## ZrAuCu (I4mm), (100) surface, 5.1 Å film
GGA-PBEsol results
N(E) within ~0.2 eV of E_F: 0.844 states/eV per atom

## AlCo₂Cu₂ (#139), (101) surface, thickness t = 8.2 Å
GGA-PBEsol results
N(E) within ~0.2 eV of E_F: 1.026 states/eV per atom
spin polarization around the Fermi energy: -57.00 %
max. atomic spin moment m_s: 1.519 μ_B

## Ir₅Pt (#65), (010) surface, thickness t = 11.6 Å
r²SCAN+SOC results
remark: doubtful
N(E) within ~0.2 eV of E_F: 1.134 states/eV per atom

## AgGaS₂ (#31)
GGA-PBEsol results
N(E) within ~0.2 eV of E_F: 0.042 states/eV per atom